1. BaCoCr₂O₈ (C2/m, #12): r2SCAN+U shifted to the HSE06 gap static index of refraction (electronic only) 2.12, optical dielectric constant 4.48, n(589 nm) 2.25, static electronic birefringence 0.059, birefringence at 589 nm 0.096, constringence 10
2. C₈HF₇N₂ (P3₂, #145): r2SCAN+rVV10 shifted to the HSE06 gap static index of refraction (electronic only) 1.69, optical dielectric constant 2.84, n(589 nm) 1.73, static electronic birefringence 0.168, birefringence at 589 nm 0.191, constringence 19
3. C₁₅H₁₁FN₂O₃S (P1̄, #2): r2SCAN+rVV10 shifted to the HSE06 gap static index of refraction (electronic only) 1.83, optical dielectric constant 3.35, n(589 nm) 1.90, static electronic birefringence 0.488, birefringence at 589 nm 0.584, constringence 14
4. RaSi6N8 (Imm2): r2SCAN shifted to the HSE06 gap static index of refraction (electronic only) 2.06, optical dielectric constant 4.25, n(589 nm) 2.10, static electronic birefringence 0.035, birefringence at 589 nm 0.040, constringence 38